Computed values

The band of the bend of OH bonded to Si (mixed with the Si-O stretch of OH bonded to Si; the lower in wavenumber of 2 such; 2 modes per cell) at the reacting site after the step O-H* + (O)2Hf(C5H5)(NMe2)* → (O)3Hf(C5H5)* + HNMe2 (earlier: HfCp(NMe2)3 binds at O-H and loses NMe2 as HNMe2, then the grafted group loses NMe2 as HNMe2 to another O-H) on amorphous SiO2 with 4.1 OH per nm² (1.5 nm² cell) was studied in rev-vdW-DF2 (remark: not checked against measurements; one small patch, and a learned potential made the glass; the product may have lower forms), where its per-cell infrared absorption intensity for light polarized normal to the surface equals 51 km/mol.

Within PBEsol, the band of the Si-H stretch of SiH2 bonded to two O (the lower in wavenumber of 2 such; one mode per cell) at the reacting site after the step O-H* + O-SiH2(NHtBu)* → (O)2SiH2* + tBuNH2 (earlier: SiH2(NHtBu)2 binds at O-H and loses NHtBu as tBuNH2) on amorphous InGaZnO4 slab bearing 6.9 OH per square nanometer of surface (simulation cell of 1.2 nm²) (remark: not checked against measurements; one small patch, and a learned potential made the glass; the product may have lower forms) is found to have a per-cell infrared absorption intensity for light polarized normal to the surface of 11 km/mol.

The band of the skeletal bend at C bonded to three C and N (mixed with the rock of CH3 bonded to C; skeletal bend at Mo bonded to three N and Si; the higher in wavenumber of 2 such; one mode per cell) at the reacting site after the step Si-H* + Mo(NtBu)2(NMe2)2 → Si-Mo(NtBu)2(NMe2)* + HNMe2 on H-passivated Si(100)-2×1 surface made up of H–Si–Si–H dimers (simulation cell of 1.2 nm²) was studied in rev-vdW-DF2 (remark: not checked against measurements; the product may have lower forms), where its per-cell infrared absorption intensity for light polarized normal to the surface equals 0.0 km/mol.

The band of the wag of NH2 bonded to two Hf (mixed with the twist of NH2 bonded to two Hf; 3 modes per cell) at the reacting site before the step N-H* + HfCl4 → N-HfCl3* + HCl on aminated monoclinic HfO2(001), with 3.8 bridging NH2 and 3.8 bridging OH per nm² (1.1 nm² cell) was studied in PBEsol (remark: not checked against measurements; rough, from few k-points), where its integrated IR absorption intensity per cell, summed over both in-plane polarisations equals 780 km/mol.

Within PBEsol, the band of the antisymmetric N-C stretch of CH bonded to two C and N (mixed with the rock of CH3 bonded to C; one mode per cell) at the reacting site after the step SiH3(NiPr2) → SiH3* + NiPr2* on pristine Ru(0001) slab (simulation cell of 1.0 nm²) (remark: not checked against measurements; the product may have lower forms) is found to have a per-cell infrared absorption intensity for light polarized normal to the surface of 0.0 km/mol.

The band of the C-O stretch of O bonded to C and two Mo (the 3rd highest in wavenumber of 3 such; one mode per cell) at the reacting site after the step Ru(dmbd)(CO)3 → Ru(dmbd)(CO)2* + CO* (dmbd = 2,3-dimethylbutadiene) on pristine Mo(110) slab (simulation cell of 1.1 nm²) was studied in r2SCAN+rVV10 (remark: not checked against measurements; the product may have lower forms), where its per-cell infrared absorption intensity for light polarized normal to the surface equals 3.6 km/mol.

Within rev-vdW-DF2, the band of the skeletal bend at C bonded to three C and Pt (mixed with the skeletal bend at CH bonded to two C, Ir and Pt; Ir-C stretch of CH2 bonded to C and Ir; the 2nd highest in wavenumber of 3 such; one mode per cell) at the reacting site after the step Pt(MeCp)Me3 → C9H15Pt* + H* (Pt(MeCp)Me3 dissociates at a C-H bond of the ring's methyl) on pristine Ir(111) slab (simulation cell of 1.0 nm²) (remark: not checked against measurements; the product may have lower forms) is found to have a per-cell infrared absorption intensity for light polarized normal to the surface of 2.5 km/mol.

The band of the wag of NH2 bonded to Hf and Si (the lower in wavenumber of 2 such; one mode per cell) at the reacting site before the step N-HfCl(NH2)2* + NH3 → N-Hf(NH2)3* + HCl (earlier: HfCl4 binds at N-H and loses Cl as HCl, then NH3 replaces the grafted group's Cl with NH2, releasing HCl (twice)) on (0001) face of beta-Si3N4 carrying 6.0 NH2 sites and 6.0 NH sites per nm² (simulation cell of 1.5 nm²) was studied in r2SCAN+rVV10 (remark: not checked against measurements), where its per-cell infrared absorption intensity for light polarized normal to the surface equals 6.0 km/mol.

Within r2SCAN+rVV10, the band of the antisymmetric C-H stretch of CH3 bonded to C (the lower in wavenumber of 2 such; 2 modes per cell) at the reacting site after the step Ru(dmbd)(CO)3 → Ru(dmbd)(CO)2* + CO* (dmbd = 2,3-dimethylbutadiene) on pristine W(110) slab (simulation cell of 1.1 nm²) (remark: not checked against measurements; the product may have lower forms) is found to have a per-cell infrared absorption intensity for light polarized normal to the surface of 9.7 km/mol.